{"formula": "LaAg35", "sg": "P4/mmm", "case": "(201) surface", "xc": "r2SCAN meta-GGA", "surface energy γ [J m-2]": 0.92}
{"formula": "tetragonal TiTaC2", "sg": "I41/amd, No. 141", "case": "(001) surface plane", "xc": "r2SCAN meta-GGA", "surface energy γ [J m-2]": 1.73}
{"formula": "monoclinic AgGaP2S6", "sg": "P21, No. 4", "case": "(031) surface plane", "xc": "r2SCAN+rVV10", "remark": "may be polar", "surface energy γ [J m-2]": 0.38}
{"formula": "rhombohedral Y2WIr3", "sg": "R-3m, No. 166", "case": "(01-15) surface plane", "xc": "r2SCAN meta-GGA", "surface energy γ [J m-2]": 2.25}
{"formula": "tetragonal Pd8Ge", "sg": "I4/mmm, No. 139", "case": "(100) surface plane", "xc": "r2SCAN meta-GGA", "surface energy γ [J m-2]": 1.59}
{"formula": "tetragonal Th2CAs", "sg": "I-42d, No. 122", "case": "(110) surface plane", "xc": "r2SCAN+rVV10", "surface energy γ [J m-2]": 1.34}
{"formula": "monoclinic BeGe20Si10N40", "sg": "Pm, No. 6", "case": "(100) surface plane", "xc": "r2SCAN meta-GGA", "remark": "may be polar", "surface energy γ [J m-2]": 1.78}
{"formula": "AlGe2Se", "sg": "P-3m1", "case": "(0001) surface", "xc": "r2SCAN+rVV10", "surface energy γ [J m-2]": 0.12}
{"formula": "defect chalcopyrite CdAl2Te4", "sg": "I-4", "case": "(110) surface", "xc": "r2SCAN+rVV10", "remark": "may be polar", "surface energy γ [J m-2]": 0.60}
{"formula": "geversite (PtSb2)", "case": "(211) surface plane", "xc": "r2SCAN+rVV10", "surface energy γ [J m-2]": 1.35}
{"formula": "monoclinic Ca2Zr5N8", "sg": "C2/m, No. 12", "case": "(10-1) surface plane", "xc": "r2SCAN meta-GGA", "surface energy γ [J m-2]": 1.12}
{"formula": "hexagonal CaNi2Zn3", "sg": "P6/mmm, No. 191", "case": "(21-30) surface plane, spin polarization neglected", "xc": "r2SCAN meta-GGA", "surface energy γ [J m-2]": 1.31}
{"formula": "monoclinic Zn2AlPN4", "sg": "Pc, No. 7", "case": "(110) surface plane", "xc": "r2SCAN meta-GGA", "remark": "may be polar", "surface energy γ [J m-2]": 1.80}
{"formula": "orthorhombic InGaF4", "sg": "Pnma, No. 62", "case": "(010) surface plane", "xc": "r2SCAN meta-GGA", "remark": "may be polar", "surface energy γ [J m-2]": 0.93}
{"formula": "orthorhombic MnAl", "sg": "Pmma, No. 51", "case": "(211) surface plane", "xc": "r2SCAN meta-GGA", "surface energy γ [J m-2]": 1.63}
{"formula": "CuAu-ordered InGaSb2", "sg": "P-4m2", "case": "(110) surface", "xc": "r2SCAN+rVV10", "surface energy γ [J m-2]": 0.71}
{"formula": "orthorhombic W2SeS3", "sg": "Pnma, No. 62", "case": "(001) surface plane", "xc": "r2SCAN meta-GGA", "surface energy γ [J m-2]": 0.04}
{"formula": "tetragonal TlBa6Lu2Ta3O18", "sg": "I4/m, No. 87", "case": "(101) surface plane", "xc": "r2SCAN meta-GGA", "remark": "may be polar", "surface energy γ [J m-2]": 1.34}
{"formula": "TaRe24Al4", "sg": "I-43m", "case": "(211) surface", "xc": "r2SCAN meta-GGA", "surface energy γ [J m-2]": 3.27}
{"formula": "rosiaite-type CaSb2O6", "case": "(2-1-12) surface plane", "xc": "r2SCAN meta-GGA", "surface energy γ [J m-2]": 1.16}
{"formula": "Mo4Cr4Mn4Si23", "sg": "C2", "case": "(261) surface, no spin", "xc": "r2SCAN meta-GGA", "remark": "may be polar", "surface energy γ [J m-2]": 2.03}
{"formula": "Li3B3Te2O12", "sg": "Ia-3d", "case": "(110) surface", "xc": "r2SCAN meta-GGA", "remark": "may be polar", "surface energy γ [J m-2]": 1.02}
{"formula": "Na3Ba2Th3F18", "sg": "Im-3m", "case": "(110) surface", "xc": "r2SCAN+rVV10", "remark": "may be polar", "surface energy γ [J m-2]": 0.82}
{"formula": "hexagonal LaCo3Pt2", "sg": "P6/mmm, No. 191", "case": "(11-20) surface plane", "xc": "r2SCAN meta-GGA", "surface energy γ [J m-2]": 1.47}